Computed values

crystalline TaZrN2 on amorphous Al2O3 with 7 O/nm² between them was studied in r²SCAN with HSE06 band edges (remark: a learned potential made the glass; doubtful), where its Schottky barrier Φ_p equals 3.498 eV.